Computed values

Formula & Case & Theory & Remark & ¹⁷O quadrupolar coupling constant C_Q [MHz] & EFG asymmetry parameter η \\
\hline
amorphous InGaZnO4 with a low mass density of 4.75 g cm⁻³ & O atom (bonded to 1 In, 1 Ga and 1 Zn at 1.85 to 2.04 Å), quenched sample no. 6, free of defects & r²SCAN & such values missed their lab check; a learned potential made the glass & 5.35 & 0.79 \\